Simulation summary

Q: What does HSE06 give for CaNb2O6 [P-3]?
A: The high-frequency dielectric constant ε_∞ is 3.87, the lowest zone-center optical phonon frequency is 130 cm⁻¹ and the highest phonon frequency at Γ with the non-analytical term correction is 820 cm⁻¹.

Q: What does HSE06 give for CsSbO(OH)2 [P21/m]?
A: The high-frequency dielectric constant ε_∞ is 2.71, the lowest zone-center optical phonon frequency is 37 cm⁻¹ and the highest phonon frequency at Γ with the non-analytical term correction is 3152 cm⁻¹.

Task: estimate the r2SCAN result for Ba3B2N4 (barium nitridoborate) [Pnna].
Answer: high-frequency dielectric constant ε_∞ 7.25, lowest zone-center optical phonon frequency -104 cm⁻¹ and highest phonon frequency at Γ with the non-analytical term correction 960 cm⁻¹

Q: What does r2SCAN give for SrBaNCl [R3m]?
A: The high-frequency dielectric constant ε_∞ is 4.63.

Q: What does r2SCAN give for ZnInGaSe4 (zinc indium gallium selenide) [I-4]?
A: The high-frequency dielectric constant ε_∞ is 6.81, the lowest zone-center optical phonon frequency is 71 cm⁻¹ and the highest phonon frequency at Γ with the non-analytical term correction is 275 cm⁻¹.

Task: estimate the r2SCAN result for IrI2Cl [C2/m].
Answer: high-frequency dielectric constant ε_∞ 5.99

Q: What does r2SCAN give for KNO [C2/m]?
A: The high-frequency dielectric constant ε_∞ is 2.52, the lowest zone-center optical phonon frequency is -123 cm⁻¹ and the highest phonon frequency at Γ with the non-analytical term correction is 1359 cm⁻¹.

Task: estimate the r2SCAN result for NaTe2O6 [C2/m].
Answer: high-frequency dielectric constant ε_∞ 5.14, lowest optic-mode frequency ω_opt,min 46 cm⁻¹, highest phonon frequency at Γ with the non-analytical term correction 771 cm⁻¹ and frequency of Na vibrating in phase with its periodic images 136 cm⁻¹

Q: What does r2SCAN give for CsLiCl2 (cesium lithium chloride) [P4/nmm]?
A: The high-frequency dielectric constant ε_∞ is 2.54, the lowest zone-center optical phonon frequency is 33 cm⁻¹, the highest phonon frequency at Γ with the non-analytical term correction is 409 cm⁻¹, the mean polar phonon frequency is 98 cm⁻¹ and the lattice contribution to the static permittivity is 4.9.

Q: What does r2SCAN give for BaHSI [P6_3mc]?
A: The high-frequency dielectric constant ε_∞ is 3.32.

Task: estimate the r2SCAN result for BiPaO4 (bismuth protactinium oxide) [R-3m].
Answer: high-frequency dielectric constant ε_∞ 6.19, lowest zone-center optical phonon frequency 51 cm⁻¹, highest phonon frequency at Γ with the non-analytical term correction 593 cm⁻¹ and mean polar phonon frequency 74 cm⁻¹

Task: estimate the r2SCAN result for Hg2Sb3Br [C2/c].
Answer: high-frequency dielectric constant ε_∞ 13.03